DFT results

BrCuO2Sr2 (space group #166) by r2SCAN → ab-plane hole mass 12 mₑ
AgPd5Se (space group #123) by r2SCAN (remark: metallic, and in good metals electrons carry most of the heat) → electron thermal conductivity ke at 300 K (WF law) 59 W m⁻¹ K⁻¹, K/μ 3.46, compressional wave velocity 4.40 km s⁻¹, shear wave velocity 2.01 km s⁻¹, average sound velocity 2.26 km s⁻¹, T_Debye 266 K, minimal lattice thermal conductivity (k_min) 0.73 W m⁻¹ K⁻¹
FeMg14O16Zn (space group #123) by r²SCAN+U shifted to the HSE06 gap → absorption threshold for vertical transitions at α = 1 μm⁻¹ 4.98 eV, calculated E_onset − Eg 1.40 eV, absorption threshold for vertical transitions at α = 10 μm⁻¹ 5.64 eV, direct absorption coefficient at 589 nm 0.00 per μm, ideal solar cell efficiency η (thickness L = 0.5 μm, direct absorption) 0.0 %
C3Nb4Si (space group #194) by r2SCAN → bare intraband plasma frequency ħω_p 4.18 eV, unscreened plasma energy (minimum over polarisation directions) 3.76 eV, lowest plasmon excitation energy 22.50 eV, fraction of incident sunlight absorbed by an opaque specimen 40 %, VLT (10 nm film) 19 %, width of the hyperbolic frequency range 0.00 eV
AuIn2Pt (space group #164) by r2SCAN → N(EF) with SOC 0.37 per eV per atom
AcAgS3Sr (space group #63) by r²SCAN+rVV10 → energy spacing of the two uppermost valence bands 0.00 eV
B4ErFe (space group #55) by r2SCAN → 5d orbital population per Er atom (occupied states) 2.1, occupied Er 5d band center relative to the Fermi level -4.44 eV, 3d orbital population per Fe atom (occupied states) 6.7, occupied Fe 3d band center relative to the Fermi level -2.55 eV, 2p orbital population per B atom (occupied states) 2.5, occupied B 2p band center relative to the Fermi level -4.69 eV
AgC2MgO6 (space group #2) by HSE06 → calculated direct gap Eg^dir 2.10 eV
K2Cd2TeO6 (space group C2/m) by r2SCAN → tellurium electric field gradient (Vzz) 2.07 ×10²¹ V/m², electric field gradient asymmetry η at the tellurium nucleus 0.56
MgPd4Zn5 (space group #123) by r2SCAN → calculated E_gap 0.00 eV
BaMoAsO6 (space group P312) by r²SCAN+U → K/μ 2.48, compressional wave velocity 5.56 km s⁻¹, shear wave velocity 2.85 km s⁻¹, average sound velocity 3.19 km s⁻¹, T_Debye 389 K, minimal lattice thermal conductivity (k_min) 1.1 W m⁻¹ K⁻¹
NiO6RhSr2 (space group #14) by HSE06 → calculated direct gap Eg^dir 1.34 eV